Q: What does r²SCAN+rVV10 give for C12H7CeN2O7 (Cc)?
A: The Bader volume averaged over Ce sites is 17.7 Å³, the Bader volume averaged over C sites is 8.4 Å³, the Bader volume averaged over O sites is 16.3 Å³, the Bader volume averaged over N sites is 12.1 Å³ and the Bader volume averaged over H sites is 4.2 Å³.